ScBiS3 (No. 62), gap: own, wavelength: 589, thickness: 500 / r2SCAN with independent particles and r2SCANh's gap, at long wavelengths / zero-frequency IPA refractive index n(0) 3.00 / independent-particle birefringence Δn in the long-wavelength limit 0.037
Ni9Sr (No. 174) / r²SCAN (remark: the magnetic order is undecided) / magnetic moment 0.61 μB/atom